DFT results

formula  symmetry  case  functional  formation energy [eV/atom]
cubic In2O5Si2  Fm-3m  -  r2SCAN  -2.30
monoclinic BiCaO6SrTa  P21  -  r2SCAN  -2.80
cubic AlBaO6SrTa  F-43m  -  r2SCAN  -3.33
monoclinic As4C6Zr9  C2/m  -  r2SCAN  -1.00
MgZn4S5  I-4m2  -  r2SCAN  -1.11
trigonal CdO6PbTe  P312  -  r2SCAN  -1.10
thortveitite-type manganese(II) pyrovanadate  -  -  r2SCAN+U  -2.33
orthorhombic Ca2CdS4Sr  Cmmm  -  r2SCAN  -2.00
monoclinic Ca3O6Si  P21  ISPIN = 1  r2SCAN+rVV10  -2.98
NaBa6GdZr2Ti6O24  Cm  -  r2SCAN  -3.40
tetragonal As32Ge15Pb2Zn15  P-4  ISPIN = 1  HSE06  -0.18
orthorhombic InPt3Sn5  Imm2  -  BEEF-vdW  -0.42
tetragonal Al2CaTe4  I422  -  r2SCAN  -0.91
trigonal Br18Cs6Mg5Ru  P-31m  -  r2SCAN+rVV10  -1.76
hexagonal C2Ga2Ta2Zr  P63/mmc  -  r2SCAN  -0.62
monoclinic Nb4O24Sn7  P2/m  -  r2SCAN  -2.23